Simulation summary

- reaction SiH3CH3* → CH3* + SiH3* on Co/Si-terminated CoSi(100) precovered with 6.8 CH3 per nm², 1.17 nm² cell: rev-vdW-DF2 (remark: the layer rearranges into a higher form than its reference, and a lower one may exist) C–Si distance in the transition state, breaking bond 2.72 Å, magnitude of the TS imaginary frequency with the slab atoms held fixed 92 cm^-1, Bader charge on the adsorbate in the transition state (net) -0.35 e, ΔE_ZPE‡ for the forward reaction -0.01 eV
- splitting of SiF2CH3* into CH3* and SiF2* on the silicon-terminated (021) face of ZrSi2 (c the shortest axis, b the longest): rev-vdW-DF2 C–Si distance in the transition state, breaking bond 2.04 Å, magnitude of the TS imaginary frequency with the slab atoms held fixed 193 cm^-1, Bader charge on the adsorbate in the transition state (net) -0.50 e, ΔE_ZPE‡ for the forward reaction -0.05 eV
- reaction SiCH3* → CH3* + Si* on Si/Ti-terminated C54-TiSi2(131) (axes a < b < c): rev-vdW-DF2 C–Si distance in the transition state, breaking bond 3.08 Å, magnitude of the TS imaginary frequency with the slab atoms held fixed 80 cm^-1, Bader charge on the adsorbate in the transition state (net) -0.54 e, ΔE_ZPE‡ for the forward reaction -0.09 eV
- dissociation step *SiH3CH3 → *CH3 + *SiH3 on the (110) facet of W: rev-vdW-DF2 (remark: it probably has a faster way to split) C–Si distance in the transition state, breaking bond 2.41 Å, magnitude of the TS imaginary frequency with the slab atoms held fixed 274 cm^-1, Bader charge on the adsorbate in the transition state (net) -0.77 e, ΔE_ZPE‡ for the forward reaction -0.03 eV